## BaTaTe$_{3}$ (space group P6$_{3}$/mmc, no. 194)
r²SCAN+rVV10 results
volume per atom: 32.1 Å³/atom